DFT results

| compound | space group | case | expt. | method | result |
|---|---|---|---|---|---|
| Lu3AlO6 | Cmc21 | +3.6% biaxial strain in the (100) plane, other dimensions held | - | DFT (r2SCAN) | strain energy 34.90 meV atom⁻¹; average in-plane stress (σxx + σyy)/2 (tensile > 0) 12.28 GPa |
| TlOBr | Pmmn | - | - | PBEsol+D3(BJ) | G_VRH 17.81 GPa; Hill Young's modulus EH 47.13 GPa; Poisson's ratio from the Hill-averaged bulk and shear moduli 0.323 |
| Ti₂GaN MAX phase | - | +0.8% uniaxial strain along [1-100] | - | hybrid DFT (HSE06) | average volume per atom 12.8 Å³ per atom |
| Ti2CrCoPt2Al2 | Pmmm | - | - | PET-OMat-S (machine-learned potential) | G_VRH 75.39 GPa; Hill Young's modulus EH 197.3 GPa; Poisson's ratio from the Hill-averaged bulk and shear moduli 0.308; polycrystalline longitudinal sound velocity 5.338 km/s; transverse acoustic velocity vT in polycrystalline form 2.809 km/s; ΘD (elastic) 386.8 K |
| Ge₄SO₇ | No. 146 | - | - | PET-OMat-S (machine-learned potential) | G_VRH 21.38 GPa; Hill Young's modulus EH 60.05 GPa; elastic modulus C11 114.7 GPa; elastic modulus C12 89.69 GPa; elastic modulus C13 70.46 GPa; elastic modulus C33 310.0 GPa |
| orthorhombic perovskite barium titanium oxide | - | - | BaTiO3 (P4mm): formation enthalpy -394.8 kcal/mol, or -3.424 eV/atom | DFT (r2SCAN) | ΔEf -3.41 eV atom⁻¹ |
| PbGe5 | P21/m | - | - | hybrid DFT (HSE06) | calculated VBM–CBM gap 0.00 eV |
| Pd₅CuCd₄ | No. 123 | +3% uniaxial strain along [110] | - | DFT-PBEsol | electronic density of states near the Fermi level (within about 0.2 eV) 0.293 states/eV per atom; strain energy 4.706 meV atom⁻¹; uniaxial tensile stress (negative in compression) 3.314 GPa |